Computed values

PBEsol+DMFT run on fluorite-type FeSi2, +4.5% shear deformation between [110] and [001] finished: largest lasting moment of a d shell in the paramagnet = 0.294 μB, largest instantaneous moment of a d shell = 1.598 μB, mass enhancement of the quasiparticles = 1.332
HSE run on Ga5N4Sb (space group R3m) finished: calculated band gap = 0.00 eV
PET-MAD-S 1.6 (machine-learned potential) run on CaYCu2Sn2 (space group P-3m1, trigonal) (remark: without LO-TO splitting) finished: top optical phonon = 199 cm-1
GGA-PBEsol run on CsO4Cl (space group P42/nmc, tetragonal) finished: calculated smallest direct gap = 5.667 eV